Calculated properties

fluorinated m-HfO$_{2}$($\bar{1}$11) slab with 18.3 F atoms per nm² of surface, C atom (bonded to H and 2 C; one of 3 alike) of intact adsorbed pyridine, surface coverage 0.76 nm⁻²
functional: r2SCAN ΔSCF on r2SCAN+rVV10 geometries
remark: not checked against measurements; the surface is metastable, as it has a lower form; a bond of the surface opens
C 1s core-level shift with respect to C with H and 2 C neighbors in free pyridine, mean over 3 such atoms: 0.59 eV
initial-state part of the C 1s shift (relative to C bonded to H and 2 C in gaseous pyridine, a mean over 3 such atoms): 1.63 eV
final-state (screening) part of the C 1s shift (relative to C bonded to H and 2 C in gaseous pyridine, a mean over 3 such atoms): -1.04 eV

silicon vacancy close to the Si(001)/HfO$_{2}$ interface, 4.6 Å into the Si from interface 2, the lower (001) face of Si against HfO2, at a site bonded to 4 Si, Fermi level at the VBM of Si, against Si
functional: HISS
remark: one site in one model; not checked against measurements
defect formation energy in charge state +2: 3.85 eV
defect formation energy in charge state +1: 3.81 eV
defect formation energy in charge state 0: 4.00 eV

amorphous Ga-Zn-O with Ga:Zn = 5:1, Zn atom (bonded to 4 O; 3.07 Å from the defect) at interstitial H (charge -1; as H on metal; nearest metals Ga at 1.6 Å, Zn at 2.0 Å, Ga at 3.1 Å, Zn at 3.1 Å and Zn at 3.2 Å)
functional: r2SCAN meta-GGA
remark: not checked against measurements; a learned potential made the glass; usually not the lowest form at this charge; includes a lasting rearrangement of the glass; without the cell's charged background, about 0.2 eV higher per unit of positive charge; with the core hole its sign may differ
initial-state Zn 1s core-level binding energy shift relative to the Zn average in the defect-free film: -0.03 eV
defect-induced initial-state shift in the Zn 1s binding energy of the same atom: -0.03 eV

gaseous RhMe(CO)4, name: tetracarbonyl(methyl)rhodium
functional: binary-encounter-Bethe (BEB) theory on G0W0 levels//ωB97X-D3(BJ)
remark: not checked against measurements
total ionization cross section at an incident electron energy of 70 eV: 20.9 Å²
total ionization cross section at an incident electron energy of 100 eV: 21.1 Å²
total ionization cross section at an incident electron energy of 200 eV: 17.7 Å²
total ionization cross section at an incident electron energy of 500 eV: 10.9 Å²
total ionization cross section at an incident electron energy of 1000 eV: 6.72 Å²

amorphous In-Ga-Zn oxide (In:Ga:Zn = 2:3:1), Ga atom (bonded to 4 O; 2.56 Å from the defect) at an O vacancy holding two H (charge 0; as two H on metals; the missing O was bonded to 2 In and 2 Ga; nearest metals Ga at 2.2 Å, In at 2.3 Å, In at 2.4 Å, Ga at 2.5 Å and In at 3.4 Å)
functional: LAK on r2SCAN geometries
remark: such values missed their lab check; a learned potential made the glass
gallium-71 quadrupolar coupling C_Q: -34.9 MHz

amorphous In-Ga oxide (In:Ga = 1:5), In atom (neighbours O at 2.16, 2.17, 2.22 and 2.23 Å; nearest metal Ga at 3.14 Å; 4.79 Å from the defect) with the most spin in its sphere at an O vacancy holding one H (charge 0; as H on metal; the missing O was bonded to 1 In and 2 Ga; nearest metals Ga at 1.9 Å, In at 2.2 Å, Ga at 2.3 Å, Ga at 3.1 Å and Ga at 3.5 Å)
functional: LAK on r2SCAN geometries
remark: a learned potential made the glass; this form is never the stable one in HSE06
s-projected atomic spin population (PAW sphere): 0.125 electrons
p spin population ρ$_{p}$ inside the atom's PAW sphere: 0.079 electrons
spin-up minus spin-down d occupation in the atom's PAW sphere: 0.005 electrons

the reaction Si2H6* → SiH3SiH2* + H* on Si-terminated MnP-type RhSi(011) (axes b < a < c) precovered with 12.6 Si per nm², 1.58 nm² cell
functional: rev-vdW-DF2
remark: the search may have missed a lower arrangement of the layer
d(Si–H) at the transition state for the bond being cleaved: 1.68 Å
imaginary frequency of the transition state (magnitude, rigid slab): 222 cm-1
Q$_{ads}$^TS (Bader, net): -0.20 e
ZPE correction to the forward barrier: -0.07 eV

tetragonal (P42/nmc) Hf0.5Zr0.5O2 with Li on 6.25% of the cation sites and compensating vacancies on 4.69% of the O sites, stress-free, one quasi-random Hf15Zr15Li2O61 cell
functional: r2SCAN+rVV10
remark: this method missed its lab check; the polar phase is strongly distorted; the tetragonal cell is distorted, and is tetragonal only on average; nearer to cubic than to tetragonal
total energy difference with respect to the polar Pca2_1 polymorph: -29.2 meV per formula unit

Al(CH$_{3}$)$_{3}$(a) + MoCl$_{5}$(a) → Al(CH$_{3}$)$_{3}$Cl(a) + MoCl$_{4}$(a) on a Mo(111) surface
functional: harmonic transition-state theory on optB88-vdW//rev-vdW-DF2
remark: the same calculation in rev-vdW-DF2 missed its lab check on barriers; only an estimate, as no saddle converged; further bonds break past the saddle
base-10 logarithm of the per-site forward rate constant in s⁻¹ at 200 °C and unit coverages: 6.8
base-10 logarithm of the per-site forward rate constant in s⁻¹ at 300 °C and unit coverages: 8.2
base-10 logarithm of the per-site forward rate constant in s⁻¹ at 400 °C and unit coverages: 9.2
log10(k$_{rev}$/s⁻¹) at 300 °C, per site at unit coverages: 13.1

reaction Co(Me-amd)2(g) + 7/4 BH3(g) → Co(s) + 7/4 BH2N(C(CH3)(NCH3))(CH3)(g) + 1/4 N2(g) + CH4(g), Me-amd: N,N'-dimethylacetamidinate
functional: optB88-vdW//rev-vdW-DF2
remark: this method missed its lab check, putting depositions too far uphill
ΔE$_{el}$ for the reaction: -4.58 eV
ΔG$_{rxn}$ (200 °C, each gas at 1 bar): -4.38 eV
ΔG$_{rxn}$ (300 °C, each gas at 1 bar): -4.37 eV
ΔG$_{rxn}$ (400 °C, each gas at 1 bar): -4.36 eV

amorphous HfO$_{2}$ film on amorphous In$_{3}$GaZn$_{2}$O$_{8}$, O atom (bonded to 1 Ga at 1.84 Å and 2 Hf at 2.07 to 2.25 Å; 2.6 Å from the defect's centre; 0.7 Å into the amorphous HfO2 from the interface) at an O vacancy (charge +2; 0.5 Å into the amorphous In3GaZn2O8 from the interface) in a stack
functional: r2SCAN ΔSCF on HSE06 geometries
remark: atoms' shifts narrowly missed their lab check; one small model of the interface; includes a wider rearrangement of the stack
O 1s chemical shift relative to the same atom in the absence of the defect: 0.60 eV

atomic Si adsorbed on Ni/Si-terminated NiSi(111) precovered with 2.6 Si per nm², lateral cell area: 1.16 nm²
functional: rev-vdW-DF2
minimum Si-Si bond length between adsorbate and surface: 2.51 Å
shortest Si-Ni distance (adsorbate Si, surface Ni): 2.51 Å

aluminum antimonide, silicon interstitial, defect charge +2, carrier-phonon scattering not included
functional: r2SCAN + T-matrix and Boltzmann transport
remark: this method missed its lab check on dopants that give free carriers; the defect's scattering is probably a little low
lattice thermal conductivity (LTC) with 1 × 10^17 defects/cm^3 at room temperature: 62.6 W/(m·K)
k$_{L}$ (300 K, defect conc. 1e18 cm⁻³): 60.5 W/(m·K)
κ$_{ph}$ (T = 300 K, n$_{def}$ = 1 × 10¹⁹ cm⁻³): 48.9 W/(m·K)
κ$_{latt}$(300 K) at a defect concentration of 1×10²⁰ cm⁻³: 26.2 W/(m·K)
lattice thermal conductivity at room temperature for a defect concentration of 1 × 10²¹ cm⁻³: 11.3 W/(m·K)

surface reaction cyclo[C(CH$_{3}$)CH(SiI$_{2}$)CHCHCH]* → (MeCp)* + SiI$_{2}$* on the Sc/Si-terminated ScSi(010) slab, axes labelled so that c < a < b
functional: rev-vdW-DF2
remark: this method missed its lab check; a reactant or product has no intact minimum
activation energy from the adsorbed reactant: 0.42 eV

Si(001)-2×1 surface without adsorbates, band of the scissor of BH2 bonded to Si and Sn (one mode per cell) at the reacting site after the step BH3(g) → BH2* + H* (at the two atoms of one dimer (bare Si and bare Sn)), A$_{cell}$ = 2.4 nm²
functional: rev-vdW-DF2
remark: not checked against measurements; the product may have lower forms
per-cell infrared absorption intensity for light polarized normal to the surface: 10 km/mol

extra O atom at an interstitial site near the amorphous Hf$_{0.5}$Zr$_{0.5}$O$_{2}$/amorphous SiO$_{2}$ interface, a-Hf$_{0.5}$Zr$_{0.5}$O$_{2}$, 4.0 Å from interface 1, neighbours 3 Hf + 1 O at q = +2, 1 Hf + 1 Si at q = -2
functional: HSE06 hybrid DFT
remark: one site in one model; the defect moves or rebonds away from this site
net spin polarization N↑ − N↓ in charge state +2: 0.00 Bohr magnetons
nearest-neighbor distance of the O atom, to O, charge state +2: 1.466 Å
partial charge of the oxygen atom from intrinsic atomic orbitals, charge state +2: -0.45 e